At the PBEsol level, a (010)-oriented surface of monoclinic Cs2AuCuO2 (space group No. 12) (5.8 Å film) shows an EA of 1.18 eV. According to PBE+D3, InGaPAs (space group R3m) has a calculated energy gap between occupied and unoccupied states of 0.143 eV. At the PBE level, the (110) surface of ZrMnAuIn (space group P4mm) (7.4 Å film) shows a N(E) within ~0.2 eV of E_F of 0.888 states/eV per atom, a spin polarization around the Fermi energy of -32.20 % and a maximum local spin moment of 3.698 μ_B. At the r²SCAN level, monoclinic Cr2MoWN4 (space group No. 10) shows a volume of 9.1 Å³ per atom.